First-principles data

Q: What does DFT-PBEsol give for ordered Ge0.75Si0.25O2 [Cmmm]?
A: The wavenumber of the lowest-lying optical phonon at the Brillouin zone centre (negative if imaginary) is 167.6 cm-1, the one-third of the trace of the high-frequency dielectric tensor is 4.132 and the isotropically averaged refractive index n(λ → ∞) is 2.033.

Task: estimate the DFT-PBE result for a 2D sheet of ordered HfS0.5Se1.5 (biaxial in-plane strain ε = +3%).
Answer: wavenumber of the lowest-lying optical phonon at the Brillouin zone centre (negative if imaginary) 31.58 cm-1

Q: What does DFT-PBE give for Al3AsP2 [Pmm2]?
A: The wavenumber of the lowest-lying optical phonon at the Brillouin zone centre (negative if imaginary) is 76.00 cm-1.

Experimentally, unstrained BeO (wurtzite, P63mc) has an electronic permittivity of 2.95.
Task: estimate the DFT-PBE result for wurtzite BeO [P63mc] (+1.2% biaxial strain in the (0001) plane).
Answer: wavenumber of the lowest-lying optical phonon at the Brillouin zone centre (negative if imaginary) 329.8 cm-1 and one-third of the trace of the high-frequency dielectric tensor 3.100

Q: What does DFT-PBE give for magnesium lanthanum titanium oxide (MgLa2TiO6) [R-3]?
A: The wavenumber of the lowest-lying optical phonon at the Brillouin zone centre (negative if imaginary) is -39.93 cm-1, the one-third of the trace of the high-frequency dielectric tensor is 5.217, the isotropically averaged refractive index n(λ → ∞) is 2.284 and the signed birefringence (nε − nω) is -0.072.

Task: estimate the SevenNet-0 (machine-learned potential) result for Sn2PbSi [R3m] (remark: doubtful: it relaxed to a cell whose proportions differ from the given one's by over 8%).
Answer: wavenumber of the lowest-lying optical phonon at the Brillouin zone centre (negative if imaginary) 31.59 cm-1

When AlF6K2Na (Fm-3m) is measured, the refractive index is 1.376 (elpasolite, at 589 nm).
Task: estimate the DFT-PBE result for elpasolite AlF6K2Na.
Answer: wavenumber of the lowest-lying optical phonon at the Brillouin zone centre (negative if imaginary) 43.37 cm-1, one-third of the trace of the high-frequency dielectric tensor 1.967, isotropically averaged refractive index n(λ → ∞) 1.402 and signed birefringence (nε − nω) 0.000

Q: What does MACE-MPA-0 (machine-learned potential) give for titanium mercury nitride (Ti2HgN2) [P4mm]?
A: The wavenumber of the lowest-lying optical phonon at the Brillouin zone centre (negative if imaginary) is -29.17 cm-1.

Q: What does SevenNet-0 (machine-learned potential) give for lithium zinc fluoride (LiZnF3) [Pnma]?
A: The wavenumber of the lowest-lying optical phonon at the Brillouin zone centre (negative if imaginary) is -54.93 cm-1.

Task: estimate the PET-MAD-S 1.6 (machine-learned potential) result for indium gallium scandium nitride (In2GaSc3N6) [Cm].
Answer: wavenumber of the lowest-lying optical phonon at the Brillouin zone centre (negative if imaginary) 84.39 cm-1

Task: estimate the DFT-PBEsol result for half-Heusler PdSnZr.
Answer: wavenumber of the lowest-lying optical phonon at the Brillouin zone centre (negative if imaginary) 176.3 cm-1 and signed birefringence (nε − nω) 0.000

Q: What does DFT-PBEsol give for PbGeZrTiO6 [Pmm2]?
A: The wavenumber of the lowest-lying optical phonon at the Brillouin zone centre (negative if imaginary) is -110.9 cm-1.

Task: estimate the DFT-PBEsol result for the Fe-Co-Ni compound Fe2CoNi [P4/mmm] (fixed Fe2CoPd cell).
Answer: wavenumber of the lowest-lying optical phonon at the Brillouin zone centre (negative if imaginary) 154.3 cm-1

Q: What does PET-OMat-S+D3(BJ) (machine-learned potential) give for wurtzite CdTe [P6_3mc] (at a pressure of 1.5 GPa)?
A: The wavenumber of the lowest-lying optical phonon at the Brillouin zone centre (negative if imaginary) is 18.42 cm-1.

Task: estimate the SevenNet-l3i5 (machine-learned potential) result for cesium lithium gallium chloride (Cs2LiGaCl6) [P4/mmm].
Answer: wavenumber of the lowest-lying optical phonon at the Brillouin zone centre (negative if imaginary) -150.9 cm-1

Q: What does DFT-PBEsol give for yttrium scandium indium nitride (YScInN3) [Imm2]?
A: The wavenumber of the lowest-lying optical phonon at the Brillouin zone centre (negative if imaginary) is 119.8 cm-1, the one-third of the trace of the high-frequency dielectric tensor is 9.530 and the isotropically averaged refractive index n(λ → ∞) is 3.087.

Q: What does GFN1-xTB (tight binding) give for wurtzite AlP?
A: The wavenumber of the lowest-lying optical phonon at the Brillouin zone centre (negative if imaginary) is 94.19 cm-1.

Task: estimate the DFT-PBE result for Ag2Al3 [P-3m1].
Answer: wavenumber of the lowest-lying optical phonon at the Brillouin zone centre (negative if imaginary) 59.27 cm-1

Task: estimate the DFT-PBEsol result for ordered Mg0.25Zn0.75S [P3m1].
Answer: wavenumber of the lowest-lying optical phonon at the Brillouin zone centre (negative if imaginary) 50.63 cm-1

Task: estimate the Stillinger-Weber (force field) result for a sheet of W2SeTe3 (+3% uniaxial strain in its plane, at right angles to a shortest lattice vector).
Answer: wavenumber of the lowest-lying optical phonon at the Brillouin zone centre (negative if imaginary) 90.12 cm-1

Task: estimate the PBE+D3(BJ) result for SSeW [P-6m2] (-2.4% (0001) biaxial strain).
Answer: wavenumber of the lowest-lying optical phonon at the Brillouin zone centre (negative if imaginary) 20.62 cm-1

Task: estimate the vdW-DF result for BN [P-6m2] (+3% (0001) biaxial strain).
Answer: wavenumber of the lowest-lying optical phonon at the Brillouin zone centre (negative if imaginary) 44.39 cm-1

Task: estimate the PET-OMat-S (machine-learned potential) result for ordered In0.5Al0.5N [P3m1] (at a pressure of 1.5 GPa).
Answer: wavenumber of the lowest-lying optical phonon at the Brillouin zone centre (negative if imaginary) 147.3 cm-1

Q: What does PET-MAD-S 1.6 (machine-learned potential) give for GeO8SiW2 [C2/m]?
A: The wavenumber of the lowest-lying optical phonon at the Brillouin zone centre (negative if imaginary) is -426.9 cm-1.

Task: estimate the DFT-PBEsol result for half-Heusler AuMnSb (fixed MnPtSb cell).
Answer: wavenumber of the lowest-lying optical phonon at the Brillouin zone centre (negative if imaginary) 161.1 cm-1

In experiments on unstrained BeF2 (amorphous), the refractive index is 1.275 (visible light, printed wavelength doubtful).
Task: estimate the DFT-PBEsol result for α-quartz BeF2 [P3_121] (+1.5% (0001) biaxial strain).
Answer: wavenumber of the lowest-lying optical phonon at the Brillouin zone centre (negative if imaginary) 84.78 cm-1, one-third of the trace of the high-frequency dielectric tensor 1.811, isotropically averaged refractive index n(λ → ∞) 1.346 and signed birefringence (nε − nω) 0.001

Q: What does PET-OMat-S (machine-learned potential) give for the Ti-Pt-Al compound TiPt3Al8 [C222]?
A: The wavenumber of the lowest-lying optical phonon at the Brillouin zone centre (negative if imaginary) is -47.04 cm-1.

Task: estimate the PET-OMat-S (machine-learned potential) result for ordered In0.75Al0.25P [Cm].
Answer: wavenumber of the lowest-lying optical phonon at the Brillouin zone centre (negative if imaginary) 55.17 cm-1

Task: estimate the MACE-MPA-0 (machine-learned potential) result for Ca2MgH4Sb2O10 [P-1].
Answer: wavenumber of the lowest-lying optical phonon at the Brillouin zone centre (negative if imaginary) 86.30 cm-1

Task: estimate the DFT-PBE result for CdO4Se [Cmcm].
Answer: wavenumber of the lowest-lying optical phonon at the Brillouin zone centre (negative if imaginary) 54.84 cm-1

Q: What does DFT-PBE give for the Ir-Cu compound IrCu [P-6m2]?
A: The wavenumber of the lowest-lying optical phonon at the Brillouin zone centre (negative if imaginary) is 96.56 cm-1.

Task: estimate the DFT-PBE result for SnZnPF [P4/mmm].
Answer: wavenumber of the lowest-lying optical phonon at the Brillouin zone centre (negative if imaginary) -55.88 cm-1